Calculated properties

SnZn₂GeN₄ in #7
functional: PET-MAD-S 1.6 (machine-learned potential)
bulk modulus: 161 GPa

Sr2HfNbO6 in P21/c
functional: PBEsol
density: 6.846 g/cm³
mean distance to the nearest neighbour: 2.137 Å
lattice constant a: 5.697 Å
lattice constant b: 5.706 Å
lattice constant c: 9.900 Å
β of the conventional cell: 125.1 °